Calculated properties

1. an O vacancy with added F near the interface of SiO2 on Si(001) (model 3), 0.4 Å into the amorphous SiO2 from interface 1: HISS (remark: one site in one model; the passivant doesn't stay bonded at the defect; its rebonding leaves an atom further out short of a bond; its depth differs with its charge; not checked against measurements) passivation reaction energy (negative if exothermic) exchanging atoms with F2 molecules (Fermi level at mid-gap of Si) -3.98 eV, passivation reaction energy (negative if exothermic) from HF, releasing 1/2 H2 (Fermi level at mid-gap of Si) -0.94 eV
2. (V_O + 2F) defect near the interface of Al₂O₃ with the GaN(0001) substrate, amorphous Al₂O₃ on GaN(000-1) (N face), interface no. 2, 1.1 Å from the interface into the Al₂O₃: HISS (remark: one site in one model; the defect moves or rebonds away from this site; not checked against measurements) passivation reaction energy (negative if exothermic) exchanging atoms with F2 molecules (Fermi level at mid-gap of GaN) -9.43 eV, passivation reaction energy (negative if exothermic) from 2 HF, releasing H2 (Fermi level at mid-gap of GaN) -3.34 eV